DFT results

Within PET-OMat-S (machine-learned potential), SnSiC (space group P-3m1, #164) (at the lattice parameters of GeSiC) (remark: without LO-TO splitting) is found to have a maximum zone-center phonon frequency (no LO-TO splitting) of 964 1/cm.
InSnSb (space group P3m1, #156) (-1.5% axial strain in the [0001] direction) was studied in DFT-HSE06, where its atomic volume equals 29.3 Å^3/atom.